Calculated properties

compound; case; method; remark; magnetic moment within the departing fragment's atomic spheres (at 14.8 fs) [μB]; magnetic moment within the departing fragment's atomic spheres (at 31.3 fs) [μB]; magnetic moment within the departing fragment's atomic spheres (at 50.8 fs) [μB]; magnetic moment within the departing fragment's atomic spheres (at 73.3 fs) [μB]; magnetic moment within the departing fragment's atomic spheres (at 103.3 fs) [μB]; magnetic moment within the departing fragment's atomic spheres (at 148.3 fs) [μB]
hydroxylated monoclinic HfO2(001), with 7.6 bridging OH per nm², then modified (added HF: 5.7 per nm²); recoil ejection of HfF from the surface, kick along the outward normal to the group HfF as a whole, which has 5 Hf-O and 1 Hf-F bonds to the surface and whose Hf lies 1.93 Å below the highest atom, 1.06 nm² cell at 0 K, one trajectory after a recoil of 13.02 eV, the departing fragment being the kicked atoms with any ligands that hung on them, less any that have broken away; r²SCAN molecular dynamics; may be off, as the trajectory didn't conserve energy well; 0.00; 0.00; 0.00; 0.00; 0.00; 0.00